Q: What does rVV10 give for PdPb2 [#140]?
A: The formation enthalpy is -0.18 eV per atom.